Task: estimate the r2SCAN on HSE06 geometries result for the Ga_Ge–V_Ge center in alpha-Ge (at the measured lattice, charge -2, spin 1/2, about Cs symmetry, nucleus: Ge with 4 Ge at 2.45 to 2.48 Å, 4.29 Å from the atom with the most spin, mean of 2 alike) (remark: probably depends on the cell's size; sensitive to the k-mesh; the isotropic part lacks core polarization).
Answer: a_iso(⁷³Ge) -4.76 MHz and ⁷³Ge dipolar hyperfine constant T (A∥ = a_iso + 2T) -1.25 MHz

Task: estimate the r2SCAN molecular dynamics result for the recoil ejection of GeCl from the surface of Cl-terminated Si0.5Ge0.5(100)-(2×1) (one Cl per dimer atom) (single trajectory, recoil energy 7.903 eV, whole GeCl group kicked along the outward surface normal, 3 Ge–Si bonds to the surface, group's Ge atom 2.09 Å below the topmost atom, 1.22 nm² cell, 0 K).
Answer: change in GeCl height from 0 to 14.89 fs 0.55 Å, change in GeCl height from 0 to 30.23 fs 1.05 Å, change in GeCl height from 0 to 47.64 fs 1.52 Å, change in GeCl height from 0 to 72.06 fs 2.06 Å, change in GeCl height from 0 to 95.91 fs 2.51 Å and change in GeCl height from 0 to 127.71 fs 3.03 Å

Q: What does PBEsol ΔSCF on r2SCAN+rVV10 geometries give for an O atom (in C11H10Co2O5; bonded to C, and to W of the surface; one of 2 alike) of the adsorbed product of the step CCTBA → CO* + C11H10Co2O5* (CCTBA dissociates at its Co-C bond) on bare W(110) slab (areal coverage of 0.88 per square nanometer) (remark: its lab check passed, but had no case like this; the product may have lower forms)?
A: The O 1s core-level binding energy (CLBE, Fermi-level reference, aligned to one measured peak) is 530.96 eV.

Q: What does LC-ωPBE give for a near-interface Si dangling bond with three C back-bonds at SiO2 on both polar faces of 4H-SiC, in model 3 (0.6 Å into the 4H-SiC from interface 1, the Si face, (0001), of 4H-SiC against SiO2, total charge 0, reaction: Si• + H2O → Si-OH + H) (remark: one path at one site in one model; the released atom ends up bonded, not free; not checked against measurements)?
A: The reaction energy is -2.68 eV.

Q: What does rev-vdW-DF2 give for parallel-stacked bilayer BN sliding from the Ab Bc to the Ab Ca configuration (vertical pressure Pz = 2 GPa, site labels in bottom-up order, uppercase anions) (remark: not checked against measurements)?
A: The critical shear stress for interlayer sliding is 420 MPa.

Q: What does r2SCAN+rVV10 give for the band of the bend of OH bonded to two Hf (the highest in wavenumber of 4 such; one mode per cell) at the reacting site after the step O-H* + O-Hf(OH)3* → (O)2Hf(OH)2* + H2O (earlier: HfCl4 binds at O-H and loses Cl as HCl, then H2O replaces the grafted group's Cl with OH, releasing HCl (three times)) on hydroxylated (-111) surface of monoclinic HfO2 with 2.3 terminal OH/nm² and 2.3 bridging OH/nm² (1.3 nm² surface cell) (remark: such values missed their lab check in r2SCAN+rVV10; the product may have lower forms)?
A: The harmonic frequency is 1076 cm⁻¹ and the harmonic band position after H → D exchange is 780 cm⁻¹.

Q: What does harmonic transition-state theory on rev-vdW-DF2 give for scission of surface-bound RhCl(CO)2 into surface-bound RhCl(CO) and CO on Rh(211) predosed with Al to 5.6 atoms/nm² (supercell area of 1.07 nm²) (remark: this method missed its lab check on clean surfaces' barriers; may be too fast, as any rise to the separated fragments isn't counted)?
A: The log10 of the fraction of gas-phase collisions with the surface that lead to reaction at 300 °C is 0.0.

Task: estimate the DD-RSH-CAM result for the Ti_i defect in Al2SbAs (P-4m2, No. 115) (ordered alloy) (remark: a lower state may be missing; this method missed its lab check on levels).
Answer: luminescence band width at 300 K for capture of an electron by the defect with charge +2 0.20 eV

Task: estimate the HISS result for an O vacancy in the near-interface region of amorphous HfO2 on a single WSe2 layer (3-coordinate site (bonded to Hf) in a-HfO2, 6.3 Å away from interface 1, electron chemical potential at the single-layer WSe2 VBM, O2 molecules as reservoir) (remark: one site in one model; a nearby site is lower; a lower state of another sort isn't counted; includes a wider rearrangement of the stack; not converged with the cell's size; a lower structure may be missing; not checked against measurements).
Answer: E^f (q = +2) 2.15 eV

Task: estimate the r2SCAN on r2SCAN+rVV10 geometries result for a surface Ru atom (bonded to 6 Al and 4 Ru, and to Mg of the adsorbate; level with the adsorbate-free surface's top heavy atom; one of 2 alike) beside intact adsorbed MgCp2 on RuAl(110) (clean surface) (areal coverage of 1.00 per square nanometer) (remark: partly dissociated, with a bond stretched by over 18%; at best metastable, as a reacted form is lower).
Answer: ground-state q_Bader(Ru) -2.09 e and final-state partial charge on Ru from Bader analysis, including the charge of the core hole -1.88 e

Task: estimate the rev-vdW-DF2//r2SCAN+rVV10 result for the etch step (*O)SiF3 + HF(g) + NH3(g) → *OH + NH3(g) + SiF4(g) (HF breaking the last Si-O back bond, with NH3 as the proton's relay; once the site has reacted with 2 HF) on α-quartz SiO2(10-10) with 7.6 vicinal silanols per nm² (1.31 nm² cell) (remark: not checked against measurements).
Answer: reaction energy from separated reactants to separated products -0.15 eV, reaction energy from separated reactants to separated products at the most favorable site found -0.32 eV and final-state energy relative to the separated reactants (products still adsorbed) -1.18 eV

Q: What does RPBE on r2SCAN geometries give for Mg substituted at the Zr position in non-crystalline Ni50Zr50 (averaged over sites) (remark: the same calculation in r2SCAN missed its lab check; a learned potential made the glass; only 2 sites gave a value; sites were chosen for an easy hop of the host's atom)?
A: The difference in vacancy-mediated diffusion activation energy from Zr self-diffusion, taken as barrier difference less vacancy binding energy is 0.02 eV.